First-principles data

Crystal & Space group & Case & Functional & Remark & Result \\
\hline
amorphous In-Zn-O with In:Zn = 2:1 & - & O atom (bonded to 1 In and 3 Zn; 3.52 Å from the defect) at an O vacancy with one H 3.7 Å away (charge -1; as H on metal; the missing O was bonded to 1 In and 2 Zn; the metals nearest to the vacant site are Zn at 1.7 Å, In at 1.8 Å, Zn at 1.8 Å, Zn at 3.0 Å and In at 3.4 Å) & HSE06 on r²SCAN geometries & such values missed their lab check; a learned potential made the glass; it may ionize in a larger cell; metals trap two of the electrons, and in HSE06 such forms are almost never as stable as charge +1 & quadrupole coupling C_Q of ¹⁷O -2.84 MHz \\
AlOs & Pm$\bar{3}$m, cubic & vacancy-mediated migration of Rh, on Al's site, paired with a vacancy of Al & r²SCAN & - & Bader charge of Rh (at the transition state) -1.29 e; magnetic moment of Rh (at the transition state) 0 μB; relaxation volume (at the transition state) 5.0 Å³; shortest Rh-Al distance (at the transition state) 2.56 Å; shortest Rh-Os distance (at the transition state) 2.62 Å \\
clean surface of InGaZnO$_{4}$ in the amorphous phase & - & Cl atom (bonded to Ta, and to Zn of the surface) of intact adsorbed TaCl5, coverage 0.86 per nm² & HSE06 ΔSCF on r²SCAN+rVV10 geometries & not checked against measurements; one small patch, and a learned potential made the glass; partly dissociated, with a bond stretched by over 18%; a bond of the surface opens & core-level Cl 2p3/2 binding-energy shift (relative to Cl bonded to Ta in gaseous TaCl5, a mean over 5 such atoms) -0.92 eV \\
amorphous In-Ga-O with In:Ga = 2:1 & - & O atom (bonded to 2 In and 1 Ga at 1.85 to 2.08 Å), defect-free, quenched sample 3 & r²SCAN & such values missed their lab check; a learned potential made the glass & quadrupole coupling C_Q of ¹⁷O 5.30 MHz; field-gradient asymmetry η 0.26 \\
gas-phase ligand exchange Co(tmeda)Cl2 + SiH2I2 → Co(tmeda)ClI + SiH2ClI & - & tmeda: tetramethylethylenediamine & ωB97M-V//ωB97X-D3(BJ) & not checked against measurements & reaction enthalpy at 298 K -30.0 kJ/mol; Gibbs energy of reaction at 100 °C and 1 bar -32.5 kJ/mol; Gibbs energy of reaction at 200 °C and 1 bar -33.0 kJ/mol; Gibbs energy of reaction at 300 °C and 1 bar -33.5 kJ/mol; Gibbs energy of reaction at 400 °C and 1 bar -34.0 kJ/mol \\
amorphous In-Zn oxide (In:Zn = 1:3) & - & O atom (neighbours Zn at 1.90 Å (which has 4 O), Zn at 1.91 Å (4 O), Zn at 1.96 Å (4 O), In at 2.17 Å (6 O)), defect-free, quenched sample 5, 1 eV broadening, energy scale calibrated to ZnO's measured peak & r²SCAN with half a core hole & not checked against measurements; a learned potential made the glass & peak cross-section of the O K-edge absorption (1st of 4 peaks) 1.10 Mb; peak cross-section of the O K-edge absorption (2nd of 4 peaks) 1.17 Mb; peak cross-section of the O K-edge absorption (3rd of 4 peaks) 0.54 Mb; peak cross-section of the O K-edge absorption (4th of 4 peaks) 0.53 Mb \\
Zn$_{2}$SnO$_{4}$ (P$_{4122}$):W_Zn 6.25%, 1.5×10²¹ cm⁻³ & - & periodic array of neutral dopants, site beside 6 O, at the undoped r2SCAN lattice, site symmetry 2, no spin-orbit coupling & HSE06 on r²SCAN geometries & not checked against measurements; unreliable, as the coarse k-mesh may polarize the carriers falsely & spin splitting of the valence band edge (minority minus majority) 0.029 eV; spin splitting of the conduction band edge (minority minus majority) 0.041 eV \\
amorphous Ga-Zn-O with Ga:Zn = 2:1 & - & O atom (bonded to 3 Ga and 1 Zn; 3.46 Å from the defect) at an O vacancy (charge 0; the missing O was bonded to 2 Ga and 2 Zn; nearest metals Ga at 1.6 Å, Ga at 1.8 Å, Zn at 2.5 Å, Zn at 2.6 Å and Zn at 2.8 Å) & HSE06 on r²SCAN geometries & such values missed their lab check; a learned potential made the glass & quadrupole coupling C_Q of ¹⁷O -1.15 MHz \\
interstitial hydrogen in amorphous indium gallium zinc oxide (In:Ga:Zn = 3:1:2) & - & mean over O sites bonded to 2 Ga + 1 Zn & r²SCAN & a learned potential made the glass; not checked against measurements & energy relative to the average O site (charge +1) -0.05 eV \\
the reactant complex of the gas-phase protolysis Al(CH3)2Cl + CH3SH → Al(CH3S)(CH3)Cl + CH4 & - & singlet & ωB97X-D3(BJ) & - & entropy at 298 K and 1 bar relative to the separated reactants -160.5 J/(mol K); total Hirshfeld charge on the first reactant's atoms -0.30 e \\
rearranged form of bare monoclinic HfO2(001), then modified (O replaced by 2 Br: 0.9 per nm²) & - & recoil ejection of Br from the surface, kick along the outward normal to the Br atom, which has 3 Br-Hf bonds to the surface and lies 0.69 Å below the highest atom, 1.06 nm² cell at 0 K, one trajectory after a recoil of 6.328 eV & r²SCAN molecular dynamics & - & kinetic energy of the Br along the normal (at 14.59 fs) 5.74 eV; kinetic energy of the Br along the normal (at 27.07 fs) 4.82 eV; kinetic energy of the Br along the normal (at 43.81 fs) 3.66 eV; kinetic energy of the Br along the normal (at 61.81 fs) 2.73 eV; kinetic energy of the Br along the normal (at 82.81 fs) 1.99 eV; kinetic energy of the Br along the normal (at 106.81 fs) 1.44 eV \\
solid Ti(C12H28N2Si2)2 (C12H28N2Si2 has SMILES C[Si](C)(C)[N-]C1CCCCC1[N-][Si](C)(C)C) & - & molecular crystal, space group P31, 3 formula units per primitive cell, hypothetical packing copied from the Zr analogue & r²SCAN+rVV10//rev-vdW-DF2 & the same calculation in rev-vdW-DF2 missed its lab check on differences between like compounds & static sublimation energy (no vibrations) 143.4 kJ/mol; sublimation enthalpy at 298 K (estimated as the static energy minus 2RT) 138.4 kJ/mol \\